First-principles data

When C2H6N10O2 (P-1) is calculated with r2SCAN+D3(BJ) (remark: doubtful: two programs disagree under rVV10), the average electron effective mass is 4.51 m_0.
When N (P63/mmc) (at 0.5 gigapascals) is calculated with LDA, the average electron effective mass is 1.42 m_0.
When Mg2HgTe3 (Imm2) is calculated with AM05, the average electron effective mass is 0.12 m_0.
When Na2MgSnSSe3 (Cm) is calculated with PBEsol, the average electron effective mass is 0.24 m_0.